First-principles data

Cs2HfCl4Br2 in I4/mmm by DFT-r2SCAN => lowest ω_opt(Γ) (< 0 if imaginary) 34.62 cm-1, one-third of the trace of the high-frequency dielectric tensor 2.877, polarization-averaged long-wavelength refractive index 1.696, linear birefringence (e-ray index minus o-ray index) 0.031
GaAl3N3Sb in Cm by DFT-PBEsol => lowest ω_opt(Γ) (< 0 if imaginary) 70.42 cm-1